Calculated properties

the aqueous cleavage of the Si-O bond of Si(OSiH3)2(OH)-OH (a cluster model of SiO2) by HF with HCl (3 further explicit waters, etchant at 1 mol/L, its parts already together, associative path) was studied in ωB97M-V/C-PCM//B3LYP-D4 (remark: this method missed its lab check), where its ΔG(separated reactants → reactant complex) at 25 °C equals 20.3 kJ mol⁻¹, its first transition-state Gibbs energy referenced to infinitely separated reactants (silicon–fluorine bond formation and 3 hydrogen transfers, 25 °C) equals 61.1 kJ mol⁻¹, its free energy of the adduct intermediate relative to the isolated reactants at 25 °C equals 17.6 kJ mol⁻¹, its relative free energy of TS2 at 25 °C (Si-O cleavage, separated reactants taken as zero) equals 24.7 kJ mol⁻¹ and its product-complex free energy at 25 °C, referenced to the free reactants equals -0.1 kJ mol⁻¹. Within ωB97M-V/SMD//B3LYP-D4, the aqueous cleavage of the Mo-O bond of MoO2(OH)-OMoO2OH (a cluster model of MoO3) by H3PO4 (no further explicit waters, etchant at 1 mol/L, a path on which the metal first binds the new group) (remark: this method missed its lab check; includes the metal's uptake of water; the metal may hold too few waters; forms with a further bridge, which can be much lower, were left out) is found to have a ΔG(separated reactants → reactant complex) at 25 °C of 3.7 kJ mol⁻¹, a Gibbs energy of activation Δ‡G for TS1 measured from the isolated reactants (formation of the Mo-O bond, 25 °C) of 9.2 kJ mol⁻¹, a Gibbs energy change at 25 °C from the separated reactants to the first intermediate (bond uncleaved, metal bearing a new group other than water) of -7.0 kJ mol⁻¹, a Gibbs energy ΔG of transition state 2 (transfer of hydrogen) relative to the infinitely separated reactants at 25 °C of 26.5 kJ mol⁻¹, a second-intermediate free energy referenced to the free reactants (bond not yet broken, entering group other than water bonded to the metal, 25 °C) of 20.9 kJ mol⁻¹ and a relative Gibbs energy of TS3 (Mo-O scission, 25 °C, separated reactants = 0) of 28.8 kJ mol⁻¹. the Zr-O bond-breaking reaction in wet etching of Zr silicate by aqueous HF (cluster model ZrF$_{3}$-OSi(OH)$_{3}$) (3 further explicit waters, etchant at 1 mol/L, a path on which the metal first binds the new group) was studied in ωB97M-V/C-PCM//B3LYP-D4 (remark: this method missed its lab check; includes the metal's uptake of water; the metal may hold too few waters; forms with a further bridge, which can be much lower, were left out), where its ΔG(separated reactants → reactant complex) at 25 °C equals -96.1 kJ mol⁻¹, its G(TS1) − G(separated reactants) for Zr–F bond formation with H transfer at 25 °C equals -71.6 kJ mol⁻¹, its Gibbs energy change at 25 °C from the separated reactants to the first intermediate (bond uncleaved, metal bearing a new group other than water) equals -107.9 kJ mol⁻¹, its Gibbs energy ΔG of transition state 2 (transfer of hydrogen) relative to the infinitely separated reactants at 25 °C equals -106.3 kJ mol⁻¹, its second-intermediate free energy referenced to the free reactants (bond not yet broken, entering group other than water bonded to the metal, 25 °C) equals -108.1 kJ mol⁻¹ and its relative Gibbs energy of TS3 (Zr-O scission, 25 °C, separated reactants = 0) equals -91.0 kJ mol⁻¹. cleavage of the Si-C bond in Si(OH)$_{3}$-C$_{6}$H$_{5}$ by aqueous HF$_{2}$⁻, a cluster model for as-deposited and plasma-treated low-k dielectrics (3 further explicit waters, etchant at 1 mol/L, associative path) was studied in r2SCAN-D4/SMD//B3LYP-D4 (remark: this method missed its lab check), where its ΔG(separated reactants → reactant complex) at 25 °C equals -1.8 kJ mol⁻¹, its Gibbs energy of activation Δ‡G for TS1 measured from the isolated reactants (formation of the Si-F bond, 25 °C) equals 53.5 kJ mol⁻¹, its free energy of the adduct intermediate relative to the isolated reactants at 25 °C equals 28.4 kJ mol⁻¹, its relative free energy of TS2 at 25 °C (Si-C cleavage and H transfer, separated reactants taken as zero) equals 101.1 kJ mol⁻¹ and its product-complex free energy at 25 °C, referenced to the free reactants equals -105.5 kJ mol⁻¹. Within ωB97M-V/C-PCM//B3LYP-D4, wet-chemical scission of the organosilicate low-k model compound Si(OH)F$_{2}$–CH$_{3}$ at its Si–C bond by OH⁻ plus N(CH$_{3}$)$_{4}$⁺ in aqueous medium (3 further explicit waters, etchant at 1 mol/L, its parts already together, associative path) (remark: this method missed its lab check) is found to have a ΔG(separated reactants → reactant complex) at 25 °C of -37.6 kJ mol⁻¹, a first transition-state Gibbs energy referenced to infinitely separated reactants (silicon–oxygen bond formation and 2 hydrogen transfers, 25 °C) of 18.5 kJ mol⁻¹, a free energy of the adduct intermediate relative to the isolated reactants at 25 °C of -44.9 kJ mol⁻¹, a relative free energy of TS2 at 25 °C (Si-C cleavage and H transfer, separated reactants taken as zero) of 100.7 kJ mol⁻¹ and a product-complex free energy at 25 °C, referenced to the free reactants of -143.0 kJ mol⁻¹. Within r2SCAN-D4/SMD//B3LYP-D4, the aqueous cleavage of the Si-O bond of SiF3-OSi(OH)3 (a cluster model of SiO2) by water (1 further explicit water, in pure water, associative path) (remark: this method missed its lab check) is found to have a ΔG(separated reactants → reactant complex) at 25 °C of 2.6 kJ mol⁻¹, a Gibbs energy of activation Δ‡G for TS1 measured from the isolated reactants (formation of the Si-O bond, 25 °C) of 17.7 kJ mol⁻¹, a Gibbs free energy of the first intermediate (adduct) relative to the separated reactants at 25 °C of 10.1 kJ mol⁻¹, a Gibbs energy ΔG of transition state 2 (transfer of hydrogen) relative to the infinitely separated reactants at 25 °C of 22.5 kJ mol⁻¹, a Gibbs free energy of the second intermediate (adduct) relative to the separated reactants at 25 °C of 17.1 kJ mol⁻¹ and a Gibbs energy of the third reaction intermediate (adduct) minus the summed Gibbs energies of the individual reactants at 25 °C of 25.5 kJ mol⁻¹. Within DLPNO-CCSD(T)/CBS//B3LYP-D4 plus ωB97M-V/SMD solvation, wet-etch cleavage of the Si-C bond of SiF$_{3}$-CH$_{2}$NH$_{2}$ by HF in water (cluster stand-in for an as-deposited or plasma-exposed low-k film) (3 further explicit waters, etchant at 1 mol/L, associative path) (remark: this method missed its lab check) is found to have a ΔG(separated reactants → reactant complex) at 25 °C of 0.4 kJ mol⁻¹, a G(TS1) − G(separated reactants) for Si–O bond formation with H transfer at 25 °C of 24.7 kJ mol⁻¹, a Gibbs free energy of the first intermediate (adduct) relative to the separated reactants at 25 °C of -44.1 kJ mol⁻¹, a relative free energy ΔG of transition state 2 (Si–F bond making accompanied by 3 H transfers) at 25 °C with the separated reactants taken as zero of 1.9 kJ mol⁻¹, a Gibbs free energy of the second intermediate (adduct) relative to the separated reactants at 25 °C of -52.4 kJ mol⁻¹ and a ΔG of TS3 relative to separated reactants (Si–C bond breaking, H transfer, 25 °C) of 56.7 kJ mol⁻¹. Si–C bond cleavage by aqueous F⁻ in the low-k organosilicate cluster model Si(OH)$_{3}$-CH$_{3}$ (4 further explicit waters, etchant at 1 mol/L, associative path) was studied in PBE0-D3(BJ)/SMD//B3LYP-D4 (remark: this method missed its lab check), where its ΔG(separated reactants → reactant complex) at 25 °C equals 8.2 kJ mol⁻¹, its Gibbs energy of activation Δ‡G for TS1 measured from the isolated reactants (formation of the Si-F bond, 25 °C) equals 56.7 kJ mol⁻¹, its free energy of the adduct intermediate relative to the isolated reactants at 25 °C equals 43.9 kJ mol⁻¹, its relative free energy of TS2 at 25 °C (Si-C cleavage and H transfer, separated reactants taken as zero) equals 156.1 kJ mol⁻¹ and its product-complex free energy at 25 °C, referenced to the free reactants equals -66.5 kJ mol⁻¹. Within LC-ωPBE-D3(BJ)/SMD//B3LYP-D4, oxidation of the Ge-Ge bond of cluster-model germanium, GeH(OH)$_{2}$-GeH$_{3}$, by H$_{2}$O$_{2}$ with added NH$_{3}$ in water (3 further explicit waters, etchant at 1 mol/L, its parts already together, multistep oxidation) (remark: this method missed its lab check) is found to have a ΔG(separated reactants → reactant complex) at 25 °C of 25.2 kJ mol⁻¹, a free energy of the adduct intermediate relative to the isolated reactants at 25 °C of 46.6 kJ mol⁻¹, a second transition-state free energy at 25 °C for germanium–oxygen bond formation with hydrogen transfer and cleavage of the Ge–Ge and O–O bonds, referenced to infinitely separated reactants of 136.1 kJ mol⁻¹ and a product-complex free energy at 25 °C, referenced to the free reactants of -346.5 kJ mol⁻¹. Within ωB97M-V/SMD//B3LYP-D4, the aqueous cleavage of the Ge-O bond of Ge(GeH3)3-OH (a cluster model of germanium) by OH⁻ (3 further explicit waters, etchant at 1 mol/L, associative path) (remark: this method missed its lab check) is found to have a ΔG(separated reactants → reactant complex) at 25 °C of 14.6 kJ mol⁻¹, a free energy of the adduct intermediate relative to the isolated reactants at 25 °C of 32.4 kJ mol⁻¹, a G(TS2) − G(separated reactants) for Ge–O bond breaking with H transfer at 25 °C of 33.9 kJ mol⁻¹ and a product-complex free energy at 25 °C, referenced to the free reactants of 12.9 kJ mol⁻¹. Within DLPNO-CCSD(T)/CBS//B3LYP-D4 plus ωB97M-V/SMD solvation, the Si-Si oxidation step for Si in HCl/H$_{2}$O$_{2}$/H2O solution (cluster model: SiH$_{2}$(OH)-SiH$_{3}$) (3 further explicit waters, etchant at 1 mol/L, its parts already together, multistep oxidation) (remark: this method missed its lab check) is found to have a ΔG(separated reactants → reactant complex) at 25 °C of 19.7 kJ mol⁻¹, a G(TS1) − G(separated reactants) for Si–O bond formation with H transfer at 25 °C of 40.2 kJ mol⁻¹, a Gibbs free energy of the first intermediate (adduct) relative to the separated reactants at 25 °C of 40.4 kJ mol⁻¹, a Gibbs free energy of the second intermediate (adduct) relative to the separated reactants at 25 °C of 47.6 kJ mol⁻¹, a Gibbs energy of the third transition state relative to the separated reactants (2 Si-O bonds form, Si-Si breaks, O-O breaks and H transfer, 25 °C) of 89.7 kJ/mol and a product-complex free energy at 25 °C, referenced to the free reactants of -539.6 kJ mol⁻¹. Within ωB97M-V/C-PCM//B3LYP-D4, the cleavage of the Ti–O bond by HCl in water for the Ti(OH)$_{3}$-OTi(OH)$_{3}$ cluster model of TiO$_{2}$ (3 further explicit waters, etchant at 1 mol/L, its parts already together, a path on which the metal first binds the new group) (remark: this method missed its lab check; includes the metal's uptake of water; the metal may hold too few waters; forms with a further bridge, which can be much lower, were left out) is found to have a ΔG(separated reactants → reactant complex) at 25 °C of -46.5 kJ mol⁻¹, a Gibbs energy of activation Δ‡G for TS1 measured from the isolated reactants (formation of the Ti-Cl bond, 25 °C) of -32.7 kJ mol⁻¹, a Gibbs energy with respect to the infinitely separated reactants of the intermediate with the bond intact and a new group other than water coordinated to the metal at 25 °C of -35.5 kJ mol⁻¹, a relative free energy of TS2 at 25 °C (Ti-O cleavage, separated reactants taken as zero) of -2.8 kJ mol⁻¹ and a product-complex free energy at 25 °C, referenced to the free reactants of -11.1 kJ mol⁻¹. Within ωB97M-V/C-PCM//B3LYP-D4, the aqueous cleavage of the Si-Si bond of SiH3-SiH3 (a cluster model of silicon) by F⁻ (6 further explicit waters, etchant at 1 mol/L, associative path) (remark: this method missed its lab check) is found to have a ΔG(separated reactants → reactant complex) at 25 °C of 31.0 kJ mol⁻¹, a Gibbs energy of activation Δ‡G for TS1 measured from the isolated reactants (formation of the Si-F bond, 25 °C) of 60.3 kJ mol⁻¹, a Gibbs free energy of the first intermediate (adduct) relative to the separated reactants at 25 °C of 51.5 kJ mol⁻¹, a ΔG(IM2) relative to isolated reactants (bond cleaved, new group on central atom, T = 25 °C) of 78.7 kJ mol⁻¹, a ΔG(INT3) vs. separated reactants (bond broken, new group on the center, 25 °C) of 72.0 kJ mol⁻¹ and a product-complex free energy at 25 °C, referenced to the free reactants of -45.6 kJ mol⁻¹. the aqueous cleavage of the Ti-N bond of Ti(OH)3-NHTi(OH)3 (a cluster model of the oxidised surface of a nitride of Ti) by oxalic acid (3 further explicit waters, etchant at 1 mol/L, a path on which the metal first binds the new group) was studied in ωB97M-V/C-PCM//B3LYP-D4 (remark: this method missed its lab check; includes the metal's uptake of water; the metal may hold too few waters; forms with a further bridge, which can be much lower, were left out), where its ΔG(separated reactants → reactant complex) at 25 °C equals -63.0 kJ mol⁻¹, its Gibbs energy of activation Δ‡G for TS1 measured from the isolated reactants (formation of the Ti-O bond, 25 °C) equals -35.3 kJ mol⁻¹, its Gibbs energy change at 25 °C from the separated reactants to the first intermediate (bond uncleaved, metal bearing a new group other than water) equals -71.2 kJ mol⁻¹, its free energy of the second transition state (formation of the Ti–O bond) relative to the isolated reactants at 25 °C equals -25.3 kJ mol⁻¹ and its relative Gibbs energy of TS3 (Ti-N scission, 25 °C, separated reactants = 0) equals -83.1 kJ mol⁻¹. Within r2SCAN-D4/SMD//B3LYP-D4, aqueous HF-mediated cleavage of Si-O in SiF$_{3}$-OAl(OH)$_{3}$⁻, a cluster mimicking Al silicate (3 further explicit waters, etchant at 1 mol/L, associative path) (remark: this method missed its lab check; includes the metal's uptake of water; the metal may hold too few waters; forms with a further bridge, which can be much lower, were left out) is found to have a ΔG(separated reactants → reactant complex) at 25 °C of -5.4 kJ mol⁻¹, a Gibbs energy of activation Δ‡G for TS1 measured from the isolated reactants (formation of the Si-F bond, 25 °C) of 11.4 kJ mol⁻¹, a Gibbs free energy of the first intermediate (adduct) relative to the separated reactants at 25 °C of -16.2 kJ mol⁻¹, a Gibbs free energy of TS2 (2 H transfers) relative to the separated reactants at 25 °C of -6.9 kJ mol⁻¹, a Gibbs free energy of the second intermediate (adduct) relative to the separated reactants at 25 °C of -9.3 kJ mol⁻¹ and a ΔG(TS3, Si–O formation) vs. separated reactants at 25 °C of 4.6 kJ mol⁻¹. Within ωB97M-V/SMD//B3LYP-D4, splitting of Si(CH$_{3}$)(OH)$_{2}$–OSi(OH)$_{3}$ (a cluster mimicking low-k organosilica) at the Si–O bond by H$_{2}$PO$_{4}$⁻ under aqueous conditions (3 further explicit waters, etchant at 1 mol/L, associative path) (remark: this method missed its lab check) is found to have a ΔG(separated reactants → reactant complex) at 25 °C of -11.8 kJ mol⁻¹, a Gibbs energy of activation Δ‡G for TS1 measured from the isolated reactants (formation of the Si-O bond, 25 °C) of 49.7 kJ mol⁻¹, a free energy of the adduct intermediate relative to the isolated reactants at 25 °C of 49.2 kJ mol⁻¹, a G(TS2) − G(separated reactants) for Si–O bond breaking with H transfer at 25 °C of 70.1 kJ mol⁻¹ and a product-complex free energy at 25 °C, referenced to the free reactants of -0.9 kJ mol⁻¹. ethylenediamine-mediated hydrolysis of the organosilicate low-k model compound Si(OSiH$_{3}$)(OH)$_{2}$–CH$_{3}$ at its Si–C bond in aqueous medium (3 further explicit waters, etchant at 1 mol/L, associative path) was studied in ωB97M-V/SMD//B3LYP-D4 (remark: this method missed its lab check), where its ΔG(separated reactants → reactant complex) at 25 °C equals 6.2 kJ mol⁻¹, its G(TS1) − G(separated reactants) for Si–O bond formation with H transfer at 25 °C equals 61.9 kJ mol⁻¹, its free energy of the adduct intermediate relative to the isolated reactants at 25 °C equals 48.2 kJ mol⁻¹, its relative free energy of TS2 at 25 °C (Si-C cleavage and H transfer, separated reactants taken as zero) equals 147.9 kJ mol⁻¹ and its product-complex free energy at 25 °C, referenced to the free reactants equals -84.2 kJ mol⁻¹. the aqueous cleavage of the Ge-Ge bond of Ge(OGeH3)2(GeH3)-GeH3 (a cluster model of germanium under its native oxide) by HF (3 further explicit waters, etchant at 1 mol/L, associative path) was studied in PBE0-D3(BJ)/SMD//B3LYP-D4 (remark: this method missed its lab check), where its ΔG(separated reactants → reactant complex) at 25 °C equals 12.1 kJ mol⁻¹, its first transition-state Gibbs energy referenced to infinitely separated reactants (germanium–fluorine bond formation and 2 hydrogen transfers, 25 °C) equals 72.3 kJ mol⁻¹, its Gibbs free energy of the first intermediate (adduct) relative to the separated reactants at 25 °C equals 61.1 kJ mol⁻¹, its ΔG(IM2) relative to isolated reactants (bond cleaved, new group on central atom, T = 25 °C) equals 112.2 kJ mol⁻¹, its Gibbs free energy of TS3 (H transfer) relative to the separated reactants at 25 °C equals 111.0 kJ mol⁻¹ and its product-complex free energy at 25 °C, referenced to the free reactants equals 11.5 kJ mol⁻¹. Within r2SCAN-D4/SMD//B3LYP-D4, the aqueous etch step in which water breaks the Si-H bond of Si(SiH$_{3}$)F$_{2}$-H (cluster model for silicon) with the aid of H$_{3}$PO$_{4}$ (3 further explicit waters, etchant at 1 mol/L, associative path) (remark: this method missed its lab check) is found to have a ΔG(separated reactants → reactant complex) at 25 °C of 14.2 kJ mol⁻¹, a G(TS1) − G(separated reactants) for Si–O bond formation with H transfer at 25 °C of 44.0 kJ mol⁻¹, a free energy of the adduct intermediate relative to the isolated reactants at 25 °C of 26.9 kJ mol⁻¹, a ΔG(separated reactants → TS2) for Si–H bond cleavage with transfer of H at 25 °C of 45.4 kJ mol⁻¹ and a product-complex free energy at 25 °C, referenced to the free reactants of -82.3 kJ mol⁻¹. the cleavage of the Si-O bond of Si(SiH$_{3}$)$_{3}$-OH, a cluster model of silicon, by H₂O in aqueous solution (3 further explicit waters, in pure water, associative path) was studied in ωB97M-V/SMD//B3LYP-D4 (remark: this method missed its lab check), where its ΔG(separated reactants → reactant complex) at 25 °C equals 13.1 kJ mol⁻¹, its G(TS1) − G(separated reactants) for Si–O bond formation with H transfer at 25 °C equals 100.8 kJ mol⁻¹, its free energy of the adduct intermediate relative to the isolated reactants at 25 °C equals 96.5 kJ mol⁻¹, its ΔG(separated reactants → TS2) for Si–O bond cleavage with 2 transfers of H at 25 °C equals 97.0 kJ mol⁻¹ and its product-complex free energy at 25 °C, referenced to the free reactants equals 13.6 kJ mol⁻¹. Within ωB97M-V/C-PCM//B3LYP-D4, the aqueous cleavage of the Si-N bond of SiF3-NHBH2 (a cluster model of SiBN) by acid hydrolysis with H3O⁺ (3 further explicit waters, etchant at 1 mol/L, associative path) (remark: this method missed its lab check; probably too high, as the hydronium must stay beside the bond) is found to have a ΔG(separated reactants → reactant complex) at 25 °C of 43.7 kJ mol⁻¹, a Gibbs energy of activation Δ‡G for TS1 measured from the isolated reactants (formation of the Si-O bond, 25 °C) of 74.9 kJ mol⁻¹, a Gibbs free energy of the first intermediate (adduct) relative to the separated reactants at 25 °C of 73.7 kJ mol⁻¹, a free energy of the second transition state (formation of the Si–O bond) relative to the isolated reactants at 25 °C of 113.0 kJ mol⁻¹, a Gibbs free energy of the second intermediate (adduct) relative to the separated reactants at 25 °C of 95.6 kJ mol⁻¹ and a Gibbs free energy of TS3 (H transfer) relative to the separated reactants at 25 °C of 93.4 kJ mol⁻¹. the aqueous cleavage of the Si-H bond of Si-H at a corner of a ten-atom cage cut from silicon and capped with H, as on a (111) face (a cluster model of silicon) by acid hydrolysis with H3O⁺ (3 further explicit waters, etchant at 1 mol/L, direct path with no adduct) was studied in ωB97M-V/C-PCM//B3LYP-D4 (remark: this method missed its lab check; probably too high, as the hydronium must stay beside the bond), where its ΔG(separated reactants → reactant complex) at 25 °C equals 40.8 kJ mol⁻¹, its G(TS) − ΣG(isolated reactants) at 25 °C for Si–O formation and Si–H scission with transfer of 2 H equals 197.2 kJ mol⁻¹ and its product-complex free energy at 25 °C, referenced to the free reactants equals 4.0 kJ mol⁻¹. Within PBE0-D3(BJ)/SMD//B3LYP-D4, the aqueous cleavage of the Mo-O bond of MoO2(OH)-OMoO2OH (a cluster model of MoO3) by HF2⁻ with NH4⁺ (3 further explicit waters, etchant at 1 mol/L, its parts already together, a path on which the metal first binds the new group) (remark: this method missed its lab check; includes the metal's uptake of water; the metal may hold too few waters; forms with a further bridge, which can be much lower, were left out) is found to have a ΔG(separated reactants → reactant complex) at 25 °C of -2.5 kJ mol⁻¹, a Gibbs energy with respect to the infinitely separated reactants of the intermediate with the bond intact and a new group other than water coordinated to the metal at 25 °C of -28.4 kJ mol⁻¹ and a product-complex free energy at 25 °C, referenced to the free reactants of 0.6 kJ mol⁻¹. the reaction of the OH⁻ anion with SiF$_{3}$–OSi(OH)$_{3}$ (model compound for SiO$_{2}$) that cleaves the Si–O linkage in water (1 further explicit water, etchant at 1 mol/L, associative path) was studied in PBE0-D3(BJ)/SMD//B3LYP-D4 (remark: this method missed its lab check; with so few waters the separated reactants lie too high, so the etchant seems too reactive), where its ΔG(separated reactants → reactant complex) at 25 °C equals -43.2 kJ mol⁻¹, its G(TS1) − G(separated reactants) for Si–O bond formation with H transfer at 25 °C equals -34.0 kJ mol⁻¹, its Gibbs free energy of the first intermediate (adduct) relative to the separated reactants at 25 °C equals -109.1 kJ mol⁻¹, its free energy of the second transition state (formation of the Si–O bond) relative to the isolated reactants at 25 °C equals -73.9 kJ mol⁻¹, its Gibbs free energy of the second intermediate (adduct) relative to the separated reactants at 25 °C equals -71.1 kJ mol⁻¹ and its Gibbs energy ΔG at 25 °C of transition state 3 (silicon–oxygen bond cleavage accompanied by hydrogen transfer) referenced to infinitely separated reactants equals -20.7 kJ mol⁻¹. the cleavage of the In–N bond by HCl in water for the InCl$_{2}$(H$_{2}$O)-NHIn(OH)$_{2}$(H$_{2}$O) cluster model of InN (3 further explicit waters, etchant at 1 mol/L, its parts already together, a path on which the metal first binds the new group) was studied in LC-ωPBE-D3(BJ)/SMD//B3LYP-D4 (remark: this method missed its lab check; includes the metal's uptake of water; the metal may hold too few waters; forms with a further bridge, which can be much lower, were left out), where its ΔG(separated reactants → reactant complex) at 25 °C equals -62.4 kJ mol⁻¹, its Gibbs energy of activation Δ‡G for TS1 measured from the isolated reactants (formation of the In-Cl bond, 25 °C) equals -43.9 kJ mol⁻¹, its Gibbs energy with respect to the infinitely separated reactants of the intermediate with the bond intact and a new group other than water coordinated to the metal at 25 °C equals -68.9 kJ mol⁻¹, its ΔG(separated reactants → TS2) for In–N bond cleavage with 2 transfers of H at 25 °C equals -1.6 kJ mol⁻¹ and its product-complex free energy at 25 °C, referenced to the free reactants equals -85.8 kJ mol⁻¹. Within PBE0-D3(BJ)/SMD//B3LYP-D4, the reaction in water in which HF, acting with HCl, cleaves the Si–N bond of a Si(CH$_{3}$)$_{3}$-NHSiH$_{3}$ cluster used to model SiCN (3 further explicit waters, etchant at 1 mol/L, its parts already together, direct path with no adduct) (remark: this method missed its lab check) is found to have a ΔG(separated reactants → reactant complex) at 25 °C of -18.3 kJ mol⁻¹, a ΔG(25 °C) for separated reactants → TS (Si–N cleavage with Si–F formation and 2 H transfers) of 26.8 kJ mol⁻¹ and a product-complex free energy at 25 °C, referenced to the free reactants of -57.2 kJ mol⁻¹. the reaction in water in which HF, acting with H$_{3}$PO$_{4}$, cleaves the Si–N bond of a Si(CH$_{3}$)$_{3}$-NHSiH$_{3}$ cluster used to model SiCN (3 further explicit waters, etchant at 1 mol/L, its parts already together, direct path with no adduct) was studied in PBE0-D3(BJ)/SMD//B3LYP-D4 (remark: this method missed its lab check), where its ΔG(separated reactants → reactant complex) at 25 °C equals -3.4 kJ mol⁻¹, its transition-state free energy relative to infinitely separated reactants at 25 °C (Si–F bond forms as Si–N bond breaks, with H transfer) equals 36.3 kJ mol⁻¹ and its product-complex free energy at 25 °C, referenced to the free reactants equals -46.5 kJ mol⁻¹. Within ωB97M-V/C-PCM//B3LYP-D4, the aqueous cleavage of the Si-O bond of Si(OH)3-OPO(OH)2 (a cluster model of phosphosilicate glass) by H2F3⁻ (3 further explicit waters, etchant at 1 mol/L, associative path) (remark: this method missed its lab check) is found to have a ΔG(separated reactants → reactant complex) at 25 °C of -18.5 kJ mol⁻¹, a first transition-state Gibbs energy referenced to infinitely separated reactants (silicon–fluorine bond formation and 4 hydrogen transfers, 25 °C) of 22.8 kJ mol⁻¹, a Gibbs free energy of the first intermediate (adduct) relative to the separated reactants at 25 °C of -20.1 kJ mol⁻¹, a Gibbs free energy of TS2 (2 H transfers) relative to the separated reactants at 25 °C of 17.9 kJ mol⁻¹, a Gibbs free energy of the second intermediate (adduct) relative to the separated reactants at 25 °C of -23.4 kJ mol⁻¹ and a Gibbs energy ΔG at 25 °C of transition state 3 (silicon–oxygen bond cleavage accompanied by hydrogen transfer) referenced to infinitely separated reactants of -9.1 kJ mol⁻¹. Within ωB97M-V/SMD//B3LYP-D4, the aqueous cleavage of the Sc-N bond of ScCl2(H2O)-NHSc(OH)2(H2O) (a cluster model of ScN) by HF2⁻ (3 further explicit waters, etchant at 1 mol/L, a path on which the metal first binds the new group) (remark: this method missed its lab check; includes the metal's uptake of water; the metal may hold too few waters; forms with a further bridge, which can be much lower, were left out) is found to have a ΔG(separated reactants → reactant complex) at 25 °C of -103.6 kJ mol⁻¹, a Gibbs energy of activation Δ‡G for TS1 measured from the isolated reactants (formation of the Sc-F bond, 25 °C) of -69.4 kJ mol⁻¹, a Gibbs energy change at 25 °C from the separated reactants to the first intermediate (bond uncleaved, metal bearing a new group other than water) of -145.6 kJ mol⁻¹, a free energy of the second transition state (formation of the Sc–F bond) relative to the isolated reactants at 25 °C of -106.1 kJ mol⁻¹, a second-intermediate free energy referenced to the free reactants (bond not yet broken, entering group other than water bonded to the metal, 25 °C) of -173.0 kJ mol⁻¹ and a product-complex free energy at 25 °C, referenced to the free reactants of -237.0 kJ mol⁻¹. the aqueous cleavage of the Hf-O bond of Hf(OSiH3)2(OH)-OSiH3 (a cluster model of a silicate of Hf) by HCl (3 further explicit waters, etchant at 1 mol/L, its parts already together, a path on which the metal first binds the new group) was studied in LC-ωPBE-D3(BJ)/SMD//B3LYP-D4 (remark: this method missed its lab check; includes the metal's uptake of water; the metal may hold too few waters; forms with a further bridge, which can be much lower, were left out), where its ΔG(separated reactants → reactant complex) at 25 °C equals -81.3 kJ mol⁻¹, its Gibbs energy of activation Δ‡G for TS1 measured from the isolated reactants (formation of the Hf-Cl bond, 25 °C) equals -35.1 kJ mol⁻¹, its Gibbs energy change at 25 °C from the separated reactants to the first intermediate (bond uncleaved, metal bearing a new group other than water) equals -82.0 kJ mol⁻¹, its Gibbs free energy of TS2 (2 H transfers) relative to the separated reactants at 25 °C equals -42.2 kJ mol⁻¹, its second-intermediate free energy referenced to the free reactants (bond not yet broken, entering group other than water bonded to the metal, 25 °C) equals -46.1 kJ mol⁻¹ and its relative Gibbs energy of TS3 (Hf-O scission, 25 °C, separated reactants = 0) equals -15.5 kJ mol⁻¹. Within ωB97M-V/SMD//B3LYP-D4, aqueous Si-N acid hydrolysis of Si(OH)$_{3}$-NHSi(NH$_{2}$)$_{3}$ (SiN cluster model) with H$_{3}$O⁺ (3 further explicit waters, etchant at 1 mol/L, associative path) (remark: this method missed its lab check) is found to have a ΔG(separated reactants → reactant complex) at 25 °C of -22.8 kJ mol⁻¹, a Gibbs energy of activation Δ‡G for TS1 measured from the isolated reactants (formation of the Si-O bond, 25 °C) of 29.8 kJ mol⁻¹, a Gibbs free energy of the first intermediate (adduct) relative to the separated reactants at 25 °C of 13.7 kJ mol⁻¹, a Gibbs energy ΔG of transition state 2 (transfer of hydrogen) relative to the infinitely separated reactants at 25 °C of 23.8 kJ mol⁻¹, a Gibbs free energy of the second intermediate (adduct) relative to the separated reactants at 25 °C of -9.2 kJ mol⁻¹ and a relative Gibbs energy of TS3 (Si-N scission, 25 °C, separated reactants = 0) of -4.2 kJ mol⁻¹. Within PBE0-D3(BJ)/SMD//B3LYP-D4, the aqueous cleavage of the Si-O bond of Si(OH)3-OAs(OH)2 (a cluster model of arsenic-doped oxide) by HF with H3PO4 (3 further explicit waters, etchant at 1 mol/L, its parts already together, associative path) (remark: this method missed its lab check) is found to have a ΔG(separated reactants → reactant complex) at 25 °C of 3.3 kJ mol⁻¹, a G(TS1) − G(separated reactants) for Si–F bond formation with H transfer at 25 °C of 47.3 kJ mol⁻¹, a Gibbs free energy of the first intermediate (adduct) relative to the separated reactants at 25 °C of 19.0 kJ mol⁻¹, a Gibbs energy ΔG of transition state 2 (transfer of hydrogen) relative to the infinitely separated reactants at 25 °C of 20.2 kJ mol⁻¹, a Gibbs free energy of the second intermediate (adduct) relative to the separated reactants at 25 °C of 22.6 kJ mol⁻¹ and a relative Gibbs energy of TS3 (Si-O scission, 25 °C, separated reactants = 0) of 33.5 kJ mol⁻¹.